Simulation summary

CCSD(T) with measured sublimation enthalpies and rev-vdW-DF2's formation energy of the solid predicts that the reaction Al(CH3CH(CH2)CH3)3(g) + Ru(EtCp)2(g) → RuAl(s) + 7/4 EtCpH(g) + 3 CH3C(CH2)CH3(g) + 7/8 C2H4(g) (EtCpH: 1-ethylcyclopentadiene) has a ΔH_rxn(298 K) of 1.50 eV.
CCSD(T) with measured sublimation enthalpies predicts that the reaction Pt(acac)2(g) + 2 AlH3(N(CH3)3)(g) → Pt(s) + 2 AlH2(acac)(g) + 2 N(CH3)3(g) + H2(g) (acac: acetylacetonate) has a ΔH_rxn(298 K) of -4.00 eV.